DFT results

Np2Ni3P4 (space group P-4m2); r2SCAN; bulk modulus: 136 GPa
LaPO (space group P2₁/m); r2SCAN; density: 4.91 g/cm³; energy above competing phases: 47 meV/atom; cohesive energy: 5.90 eV/atom
rock-salt TiN (space group Fm-3m), (100) surface; r2SCAN; adsorption energy of CO by r2SCAN: -0.749 eV
NiMo₂P (space group P2₁/m), (11-2) surface, no spin; r2SCAN; work function: 4.70 eV
beta-CrHgO₄; r2SCAN; volume: 15.0 Å³ per atom
full-Heusler VFe₂Si, (110) surface; r2SCAN; surface energy: 2.39 J/m²
CdCaO₂ (space group Pnma), (101) surface; r2SCAN (remark: perhaps lowered by a distortion); surface energy: 1.04 J/m²
1T-PtS2 (space group P-3m1), neutral S vacancy; r2SCAN+rVV10 with the RPA's correction; energy of a vacancy of S with the RPA's correction: 2.15 eV